| formula | space group | functional | remark | E_form [eV/atom] |
|---|---|---|---|---|
| intermetallic Co4Ni | I4/m, tetragonal | DFT (PBEsol) | - | 0.01 |
| BaCu2Te2 (barium copper telluride) | Pnma, orthorhombic | DFT (r2SCAN) | doubtful: it includes the strain energy of another functional's geometry | -0.86 |